Computed values

DFT (PBEsol) gives In4NPAs2 (P-4m2) a volume per atom of 23.8 Å3/atom.
HSE06 hybrid DFT predicts that CaZnGa3 (I-4m2) has an electronic DOS in a window of about ±0.2 eV centered on the Fermi energy of 0.168 states/eV per atom.
HSE06 hybrid DFT predicts that W (+2.25% uniaxial deformation along [110]) has an electronic DOS in a window of about ±0.2 eV centered on the Fermi energy of 0.303 states/eV per atom and a mean Fermi speed of 9.913 10⁵ m/s.
DFT (PBEsol) gives ordered MgGa1.5Al0.5O4 (R3m) (-0.75% (0001) biaxial strain) a lowest Γ-point phonon frequency excluding acoustic modes (imaginary reported as negative) of 120.2 cm⁻¹, a mean phonon thermal conductivity κph at a temperature of 300 K of 17.26 W/m-K, an in-plane (⊥ c) lattice thermal conductivity at 300 K of 17.32 W/m-K, a c-axis κ_lat at 300 K of 17.13 W/m-K and an average κL at 300 K (isotopically pure) of 17.40 W/m-K.